Relaxed structures from a DFT study of Ni on Ga's site at the Ga core of the perfect 60° dislocation in GaAs (F-43m)

They can include metastable forms and reference structures, such as a clean host or a free molecule. Learned potentials proposed many of the starting structures, and made any amorphous part.

The defect in the dipole's cell (As288Ga287Ni, charge -2, net moment 1 μB), relaxed in r2SCAN:
576
Lattice="18.9511 -19.7375 -0.8986 22.6495 19.7375 0.508 0 0 16.0337" pbc="T T T"
As 23.017 -3.711 0.003
Ga 18.337 -2.886 -0.006
Ga 25.326 -2.869 0.003
Ga 23.179 -6.174 0.137
As 16.101 -3.761 0.086
As 20.639 -16.864 0.218
Ga 23.017 -16.03 0.212
As 23.185 -13.562 0.24
As 25.605 -10.276 0.229
Ga 20.919 -9.46 0.225
As 20.871 -6.998 0.162
As 27.958 -6.918 0.2
Ga 16.264 -6.204 0.227
As 30.337 -3.432 0.171
Ga 16.075 -16.059 0.294
As 16.257 -13.6 0.343
Ga 18.56 -12.755 0.277
Ga 25.549 -12.766 0.252
As 18.615 -10.297 0.273
Ga 27.952 -9.433 0.266
Ga 30.301 -5.974 0.262
Ga 14.061 -9.497 0.397
As 14.01 -7.071 0.397
Ga 11.647 -3.022 0.421
As 11.142 -0.646 0.389
As 11.78 -10.311 0.526
Ga 32.869 -2.651 0.519
Ga 9.476 -6.376 0.629
As 7.163 -7.055 0.734
As 40.442 -0.445 0.66
As 9.473 -3.991 0.751
Ga 35.75 0.431 0.772
Ga 5.17 -2.86 0.883
As 36.412 2.844 0.884
As 33.279 -0.226 0.977
Ga 1.201 0.436 1.047
Ga 34.429 7.014 0.988
As 5.708 -0.442 1.08
Ga 8.134 0.327 1.073
As 8.82 2.742 1.141
Ga 32.147 3.89 1.098
As 32.129 6.3 1.096
As 29.889 3.099 1.189
As 11.315 6.004 1.247
Ga 27.557 7.083 1.243
Ga 29.816 10.272 1.175
Ga 11.357 3.452 1.263
Ga 13.652 6.928 1.322
As 13.658 9.448 1.27
As 27.518 9.503 1.261
Ga 16.005 10.276 1.346
Ga 25.332 13.587 1.348
Ga 25.466 3.724 1.422
As 18.407 6.15 1.404
As 25.315 6.176 1.351
Ga 20.717 6.977 1.401
As 20.672 9.44 1.377
Ga 22.977 10.276 1.354
As 23.029 12.734 1.385
As 16.069 12.76 1.355
Ga 18.43 13.557 1.397
As 25.503 16.039 1.427
As 14.448 -0.547 1.545
As 16.254 2.833 1.457
As 23.218 2.857 1.496
Ga 18.56 3.683 1.485
As 18.63 16.016 1.457
Ga 21 16.857 1.469
As 21.361 -0.445 1.732
As 28.287 -0.352 1.715
Ga 16.678 0.383 1.661
Ga 23.621 0.414 1.709
As 19.519 -3.724 2.02
Ga 21.795 -2.886 1.977
As 26.606 -3.653 2.051
Ga 14.934 -2.933 2.073
Ga 28.952 -2.746 2.096
Ga 30.304 0.888 2.148
Ga 19.522 -16.031 2.23
Ga 22.031 -12.739 2.245
As 22.089 -10.273 2.231
Ga 24.42 -9.453 2.223
As 17.415 -7.028 2.231
As 24.388 -6.979 2.156
Ga 19.693 -6.18 2.158
Ga 26.716 -6.127 2.179
As 17.192 -16.89 2.272
As 19.703 -13.571 2.27
As 29.12 -10.312 2.289
Ga 17.468 -9.479 2.282
As 31.482 -6.876 2.298
Ga 15.143 -12.771 2.361
As 15.185 -10.325 2.385
Ga 12.871 -6.271 2.418
As 12.752 -3.856 2.404
Ga 10.638 -9.53 2.55
Ga 33.862 -6.104 2.451
As 34.036 -3.629 2.49
As 10.615 -7.129 2.606
Ga 36.466 -2.859 2.569
As 37.006 -0.437 2.666
Ga 39.362 0.41 2.665
Ga 6.075 -6.213 2.763
Ga 8.462 -3.099 2.798
As 6.16 -3.78 2.862
Ga 35.331 3.699 2.908
As 33.081 2.844 3.048
As 35.504 6.146 2.967
As 9.049 -0.731 3.1
As 2.268 -0.415 3.054
Ga 4.645 0.433 3.083
Ni 32.338 0.549 3.055
As 5.2 2.862 3.113
Ga 7.648 3.62 3.14
Ga 30.993 7.104 3.104
Ga 28.79 3.935 3.206
As 7.758 6.113 3.162
As 28.702 6.338 3.229
Ga 10.138 6.896 3.231
As 30.965 9.51 3.156
As 12.668 2.705 3.306
Ga 12.49 10.335 3.252
Ga 26.396 10.302 3.287
As 26.426 12.74 3.336
Ga 13.146 0.232 3.426
As 26.628 2.894 3.413
Ga 14.99 3.636 3.418
As 14.879 6.123 3.35
As 21.887 6.154 3.409
Ga 17.209 6.967 3.395
Ga 24.17 6.999 3.36
As 17.181 9.445 3.361
As 24.115 9.451 3.35
Ga 19.512 10.264 3.382
As 19.573 12.728 3.403
Ga 21.902 13.563 3.4
Ga 24.431 16.888 3.447
As 19.77 2.855 3.514
Ga 22.05 3.695 3.487
As 22.098 16.021 3.468
As 17.903 -0.448 3.713
As 24.82 -0.429 3.747
Ga 20.167 0.407 3.702
Ga 27.067 0.448 3.696
As 23.017 -3.709 4.01
Ga 18.339 -2.883 4.003
Ga 25.323 -2.861 4.007
Ga 23.18 -6.171 4.144
As 16.103 -3.758 4.095
As 20.637 -16.863 4.227
Ga 23.016 -16.029 4.221
As 23.186 -13.561 4.248
As 25.609 -10.271 4.237
Ga 20.922 -9.456 4.232
As 20.873 -6.996 4.17
As 27.969 -6.907 4.204
Ga 16.267 -6.2 4.235
As 30.376 -3.403 4.16
Ga 16.101 -16.046 4.289
As 16.27 -13.592 4.347
Ga 25.551 -12.763 4.26
Ga 18.569 -12.749 4.281
As 18.619 -10.292 4.281
Ga 27.956 -9.424 4.273
Ga 30.313 -5.948 4.265
Ga 14.065 -9.49 4.402
As 14.013 -7.065 4.404
Ga 11.646 -3.022 4.429
As 11.14 -0.646 4.398
As 11.784 -10.297 4.531
Ga 32.969 -2.639 4.479
Ga 9.475 -6.375 4.638
As 7.163 -7.055 4.743
As 40.42 -0.434 4.683
Ga 36.005 0.408 4.707
As 9.472 -3.991 4.76
As 33.668 -0.26 4.75
Ga 5.17 -2.86 4.892
As 36.46 2.851 4.863
Ga 32.134 3.957 5.005
Ga 34.435 7.032 4.98
As 5.709 -0.442 5.09
Ga 8.134 0.328 5.082
Ga 1.188 0.437 5.066
Ga 30.623 0.774 5.051
As 8.82 2.743 5.15
As 32.129 6.35 5.083
As 29.894 3.125 5.168
Ga 29.816 10.272 5.183
Ga 11.356 3.453 5.272
As 11.315 6.005 5.255
Ga 13.652 6.93 5.33
Ga 27.568 7.073 5.262
As 13.658 9.451 5.278
As 27.521 9.496 5.279
Ga 25.47 3.728 5.396
As 18.408 6.15 5.412
As 25.319 6.179 5.358
Ga 20.717 6.978 5.408
As 20.672 9.44 5.386
Ga 16.004 10.281 5.356
Ga 22.978 10.276 5.363
As 23.029 12.734 5.395
As 16.065 12.767 5.365
Ga 18.426 13.563 5.41
Ga 25.332 13.588 5.356
As 25.503 16.041 5.436
As 16.254 2.833 5.465
As 23.224 2.857 5.503
Ga 18.56 3.683 5.493
As 18.624 16.024 5.476
Ga 20.994 16.865 5.483
As 14.447 -0.547 5.553
As 21.376 -0.439 5.747
As 28.441 -0.279 5.659
Ga 16.677 0.383 5.67
Ga 23.641 0.414 5.721
As 19.523 -3.718 6.029
As 26.622 -3.636 6.048
Ga 21.801 -2.881 5.985
Ga 14.934 -2.934 6.081
Ga 28.958 -2.693 6.052
Ga 19.525 -16.029 6.242
As 22.093 -10.269 6.238
Ga 24.423 -9.447 6.23
As 17.421 -7.019 6.239
As 24.396 -6.971 6.162
Ga 19.699 -6.174 6.167
Ga 26.725 -6.114 6.18
As 17.194 -16.887 6.28
As 19.705 -13.569 6.278
Ga 22.033 -12.736 6.253
As 29.12 -10.311 6.296
Ga 17.477 -9.468 6.29
As 31.481 -6.872 6.302
Ga 15.165 -12.746 6.364
As 15.195 -10.307 6.391
Ga 12.87 -6.272 6.426
As 12.752 -3.857 6.412
Ga 33.858 -6.096 6.463
As 34.023 -3.614 6.516
Ga 10.637 -9.532 6.557
As 10.614 -7.131 6.614
Ga 36.457 -2.854 6.591
As 37.006 -0.435 6.737
Ga 39.363 0.412 6.718
Ga 32.469 0.664 6.692
Ga 6.075 -6.213 6.772
Ga 8.461 -3.099 6.807
As 6.159 -3.78 6.872
Ga 35.418 3.754 6.879
As 33.136 3.035 6.989
As 35.529 6.187 6.96
As 9.048 -0.731 7.11
As 2.268 -0.415 7.065
Ga 4.645 0.433 7.093
As 5.2 2.862 7.122
Ga 7.648 3.62 7.149
Ga 30.992 7.098 7.108
Ga 28.785 3.865 7.178
As 7.758 6.113 7.17
As 28.718 6.286 7.242
Ga 10.138 6.897 7.238
As 30.964 9.505 7.166
As 12.667 2.705 7.314
Ga 12.49 10.337 7.259
Ga 26.395 10.306 7.296
As 26.425 12.742 7.346
Ga 13.145 0.232 7.434
As 26.605 2.911 7.416
Ga 14.989 3.637 7.426
As 14.879 6.124 7.358
As 21.886 6.156 7.418
Ga 17.209 6.968 7.402
Ga 24.17 6.996 7.366
As 17.181 9.445 7.369
As 24.116 9.449 7.359
Ga 19.512 10.263 7.39
As 19.573 12.728 7.412
Ga 21.902 13.563 7.409
As 19.772 2.856 7.521
Ga 22.051 3.697 7.489
As 22.099 16.022 7.477
Ga 24.431 16.889 7.457
Ga 27.163 0.505 7.607
As 17.903 -0.447 7.721
As 24.904 -0.414 7.741
Ga 20.167 0.407 7.708
As 23.029 -3.7 8.017
Ga 18.339 -2.882 8.011
Ga 25.339 -2.854 8.005
Ga 23.187 -6.165 8.15
As 16.103 -3.758 8.104
As 20.64 -16.862 8.238
Ga 23.018 -16.028 8.231
As 25.608 -10.272 8.244
Ga 20.925 -9.453 8.24
As 20.879 -6.991 8.178
As 27.964 -6.91 8.21
Ga 16.267 -6.2 8.243
As 30.341 -3.416 8.16
Ga 16.102 -16.049 8.296
As 23.186 -13.56 8.257
Ga 25.55 -12.763 8.269
Ga 18.569 -12.749 8.29
As 18.622 -10.29 8.289
Ga 27.955 -9.427 8.28
Ga 30.306 -5.962 8.271
As 16.267 -13.591 8.354
Ga 14.065 -9.49 8.41
As 14.012 -7.065 8.413
Ga 11.646 -3.022 8.438
As 11.14 -0.646 8.406
As 11.784 -10.301 8.538
Ga 32.878 -2.7 8.51
Ga 9.476 -6.377 8.646
As 40.442 -0.442 8.708
As 33.432 -0.274 8.747
Ga 35.86 0.438 8.713
As 7.163 -7.057 8.751
As 9.473 -3.993 8.768
Ga 5.169 -2.861 8.903
As 36.441 2.86 8.868
Ga 32.148 3.946 9.021
Ga 34.44 7.026 8.985
As 5.705 -0.443 9.101
Ga 8.131 0.327 9.092
Ga 1.201 0.438 9.083
As 32.129 6.341 9.09
As 8.818 2.742 9.159
As 29.904 3.115 9.186
Ga 29.816 10.27 9.191
Ga 11.356 3.452 9.28
As 11.314 6.005 9.264
Ga 13.652 6.93 9.338
Ga 27.571 7.067 9.254
As 13.658 9.451 9.285
As 27.523 9.49 9.281
Ga 25.459 3.727 9.415
As 18.407 6.151 9.421
As 25.32 6.177 9.366
Ga 20.716 6.978 9.417
As 20.671 9.441 9.395
Ga 16.004 10.279 9.364
Ga 22.978 10.276 9.371
As 23.029 12.735 9.404
As 16.065 12.765 9.371
Ga 18.427 13.558 9.421
Ga 25.332 13.588 9.367
As 25.502 16.041 9.447
As 16.254 2.834 9.473
As 23.218 2.855 9.509
Ga 18.56 3.684 9.5
As 18.626 16.018 9.487
Ga 20.997 16.86 9.495
As 14.447 -0.547 9.56
As 21.39 -0.439 9.743
As 28.291 -0.361 9.735
Ga 16.678 0.383 9.677
Ga 23.661 0.415 9.701
As 19.526 -3.717 10.036
Ga 21.804 -2.881 9.99
As 26.615 -3.651 10.06
Ga 14.934 -2.934 10.09
Ga 28.968 -2.762 10.103
Ga 30.273 0.907 10.092
Ga 19.52 -16.03 10.249
As 22.091 -10.271 10.247
Ga 24.422 -9.451 10.238
As 17.422 -7.018 10.247
As 24.392 -6.975 10.171
Ga 19.7 -6.173 10.174
Ga 26.721 -6.128 10.191
As 17.185 -16.889 10.289
As 19.702 -13.57 10.287
Ga 22.031 -12.738 10.262
As 29.119 -10.313 10.304
Ga 17.479 -9.467 10.298
As 31.477 -6.877 10.311
Ga 15.171 -12.742 10.374
As 15.196 -10.304 10.4
Ga 12.87 -6.272 10.435
As 12.752 -3.858 10.42
Ga 33.857 -6.109 10.47
As 34.014 -3.629 10.518
Ga 10.639 -9.533 10.566
As 10.614 -7.132 10.623
Ga 36.447 -2.859 10.593
As 36.942 -0.426 10.712
Ga 39.327 0.413 10.705
Ga 6.077 -6.218 10.781
Ga 8.463 -3.101 10.815
Ga 32.56 0.718 10.846
As 6.161 -3.784 10.879
Ga 35.45 3.772 10.899
As 33.16 3.079 11.019
As 35.532 6.2 10.974
As 9.05 -0.733 11.117
As 2.267 -0.415 11.084
Ga 4.645 0.433 11.107
As 5.199 2.862 11.132
Ga 30.999 7.098 11.119
Ga 7.648 3.62 11.158
Ga 28.771 3.905 11.197
As 7.757 6.113 11.179
Ga 10.137 6.896 11.247
As 30.965 9.504 11.174
As 12.668 2.704 11.322
As 28.713 6.313 11.252
Ga 12.489 10.332 11.268
Ga 26.398 10.299 11.301
Ga 13.147 0.232 11.443
As 26.604 2.907 11.43
Ga 14.989 3.636 11.434
As 14.879 6.124 11.366
As 21.887 6.152 11.425
Ga 17.208 6.968 11.412
Ga 24.17 6.996 11.374
As 17.179 9.446 11.379
As 24.116 9.447 11.366
Ga 19.511 10.263 11.4
As 19.572 12.728 11.423
As 26.427 12.736 11.351
Ga 21.901 13.562 11.419
As 19.77 2.854 11.528
Ga 22.048 3.694 11.5
As 22.097 16.02 11.49
Ga 24.429 16.889 11.467
As 17.908 -0.448 11.725
Ga 20.174 0.406 11.708
Ga 27.06 0.486 11.693
As 24.831 -0.435 11.767
As 23.021 -3.709 12.026
Ga 18.34 -2.883 12.018
Ga 25.331 -2.87 12.02
As 16.103 -3.759 12.111
As 20.628 -16.864 12.249
Ga 23.011 -16.03 12.24
Ga 20.923 -9.457 12.249
As 20.874 -6.995 12.187
As 27.961 -6.917 12.223
Ga 23.182 -6.172 12.16
As 30.344 -3.432 12.195
Ga 16.103 -16.05 12.311
As 23.182 -13.562 12.266
Ga 18.568 -12.75 12.3
Ga 25.548 -12.766 12.278
As 18.619 -10.292 12.298
As 25.605 -10.275 12.254
Ga 27.953 -9.433 12.29
Ga 16.267 -6.201 12.251
Ga 30.306 -5.98 12.286
As 16.266 -13.592 12.365
Ga 14.065 -9.491 12.421
As 14.012 -7.066 12.421
Ga 11.646 -3.024 12.446
As 11.142 -0.648 12.414
As 11.782 -10.301 12.549
Ga 32.89 -2.733 12.526
Ga 9.476 -6.379 12.656
As 40.39 -0.433 12.715
Ga 35.893 0.429 12.746
As 7.165 -7.063 12.762
As 9.473 -3.994 12.777
As 33.486 -0.319 12.817
Ga 5.173 -2.861 12.908
As 36.445 2.857 12.888
Ga 34.438 7.026 13.004
As 5.716 -0.444 13.106
Ga 8.138 0.328 13.098
Ga 1.171 0.437 13.089
Ga 32.136 3.951 13.064
As 32.126 6.344 13.107
As 8.822 2.743 13.166
As 29.892 3.117 13.193
Ga 29.819 10.262 13.206
Ga 11.357 3.452 13.288
As 11.315 6.005 13.272
Ga 13.652 6.929 13.347
Ga 27.566 7.068 13.277
As 13.658 9.45 13.294
As 27.522 9.491 13.292
Ga 25.458 3.728 13.435
As 18.407 6.148 13.427
As 25.317 6.177 13.377
Ga 20.716 6.975 13.424
As 20.672 9.437 13.401
Ga 16.003 10.282 13.375
Ga 22.978 10.273 13.378
As 23.031 12.73 13.41
As 16.061 12.771 13.386
Ga 18.423 13.564 13.429
Ga 25.333 13.586 13.37
As 16.254 2.832 13.481
As 23.215 2.855 13.52
Ga 18.559 3.681 13.509
As 18.613 16.028 13.497
As 25.507 16.038 13.451
Ga 20.985 16.865 13.502
As 14.448 -0.548 13.568
Ga 16.679 0.382 13.682
Ga 23.627 0.413 13.733
As 21.367 -0.444 13.758
As 28.275 -0.361 13.756
As 19.522 -3.721 14.045
Ga 21.799 -2.885 14.001
As 26.606 -3.656 14.074
Ga 14.933 -2.935 14.098
Ga 28.955 -2.767 14.128
Ga 30.273 0.898 14.083
Ga 24.419 -9.454 14.248
As 24.388 -6.979 14.181
Ga 19.697 -6.177 14.183
Ga 26.718 -6.133 14.203
As 17.172 -16.893 14.309
Ga 19.511 -16.034 14.263
As 19.697 -13.573 14.298
Ga 22.028 -12.741 14.272
As 22.088 -10.274 14.256
As 29.118 -10.315 14.314
Ga 17.476 -9.47 14.308
As 17.419 -7.022 14.256
As 31.477 -6.881 14.326
Ga 15.164 -12.747 14.386
As 15.193 -10.309 14.41
Ga 12.869 -6.275 14.444
As 12.751 -3.859 14.429
Ga 33.853 -6.101 14.49
Ga 10.637 -9.538 14.579
As 10.614 -7.135 14.633
As 34.002 -3.616 14.557
Ga 36.436 -2.851 14.608
Ga 39.296 0.412 14.737
Ga 6.076 -6.214 14.787
Ga 8.463 -3.099 14.823
As 36.894 -0.418 14.779
As 6.161 -3.781 14.887
Ga 32.544 0.692 14.9
Ga 35.436 3.76 14.922
As 33.148 3.06 15.044
As 35.526 6.19 14.989
As 9.051 -0.731 15.126
As 2.274 -0.419 15.073
Ga 4.649 0.432 15.104
As 5.2 2.861 15.137
Ga 31.001 7.08 15.149
Ga 7.649 3.619 15.165
Ga 28.775 3.889 15.236
As 7.758 6.112 15.187
As 30.966 9.491 15.19
As 12.668 2.704 15.331
As 28.712 6.302 15.265
Ga 10.138 6.894 15.256
Ga 12.489 10.329 15.278
Ga 26.393 10.308 15.308
As 26.602 2.903 15.444
Ga 14.99 3.636 15.443
As 14.879 6.123 15.375
As 21.884 6.153 15.434
Ga 17.21 6.965 15.419
Ga 24.167 6.995 15.387
As 17.181 9.443 15.384
As 24.115 9.448 15.375
Ga 19.513 10.26 15.405
As 19.575 12.725 15.424
As 26.425 12.743 15.359
Ga 21.904 13.56 15.422
Ga 13.148 0.232 15.45
As 19.769 2.854 15.538
Ga 22.048 3.695 15.513
As 22.101 16.017 15.487
Ga 24.434 16.885 15.47
As 17.898 -0.45 15.735
Ga 20.16 0.405 15.723
Ga 27.056 0.481 15.724
As 24.824 -0.435 15.778
